At the transition-state theory on HSE06-D3(BJ)//r2SCAN+rVV10 (no better than guessing on published processes) level, the initial uptake of HfCl4 after the inhibitor aniline (100 Pa; a layer with a one-molecule gap in each cell wherever it stays) on Cu2O(100) with 5.6 bridging OH per nm² (a model of copper's native oxide) versus amorphous SiO2 with 4.1 OH per nm² (precursor at 10 Pa) (remark: r2SCAN+rVV10 missed its lab check on sticking probabilities; first steps on ideal surfaces, not a film's selectivity; one patch of a glass that a learned potential made; the slab has a lower form; this approach missed its lab check on selectivity; uptake on oxidised Cu may be too low) shows a log₁₀ of the uptake selectivity ratio, oxidized Cu over SiO2, at 150 °C of 0.0, a log₁₀ of the uptake selectivity ratio, oxidized Cu over SiO2, at 250 °C of 0.0 and a log₁₀ of the uptake selectivity ratio, oxidized Cu over SiO2, at 350 °C of -0.1.